First-principles data

According to r2SCAN+U, CoO3Ti in R-3, no. 148 has an EFG Vzz (Co) of 9.23 ×10²¹ V/m², a Co quadrupolar asymmetry parameter ηQ of 0.00, a Co NQCC (absolute value) of 93.7 MHz, a position of the highest-frequency peak in the cobalt NQR spectrum of 20.1 MHz, an EFG Vzz (Ti) of 2.84 ×10²¹ V/m² and a Ti quadrupolar asymmetry parameter ηQ of 0.00.